Zn(acac)2 adsorbed on α-cristobalite SiO2(101) with 4.9 single silanols per nm², adsorbed as the whole molecule, 0.61 per square nanometre | rev-vdW-DF2//r²SCAN+rVV10 (remark: the same calculation in r2SCAN+rVV10 missed its lab check) | adsorption energy (negative if bound): -1.21 eV